DFT results

Im-3m Ta(110) on Fm-3m DyH2(111) by r2SCAN+rVV10 → W_sep 2.47 J m⁻², minimum atom–atom distance between film and substrate 1.98 angstrom, work function difference (Ta minus DyH2) 2.03 eV
Pnma NiGe(101) on I4/mcm AgAuF4(112) by r2SCAN+rVV10 → minimum atom–atom distance between film and substrate 1.80 angstrom, interfacial dipole energy -1.61 eV
TaN(10-11) [P-6m2]/trigonal Ge2Sb2Te5(0001) interface by r2SCAN+rVV10 with HSE06 band edges (remark: this method failed a lab check: a barrier's change between two metals on one substrate) → n-type SBH -0.14 eV, p-type SBH 0.47 eV
tetragonal Fe2B(101)/tetragonal TiAlN2(001) [rock salt (100)] stack by r2SCAN+rVV10 → W_sep 3.06 J m⁻², minimum atom–atom distance between film and substrate 2.00 angstrom, work function difference (Fe2B minus TiAlN2) 2.61 eV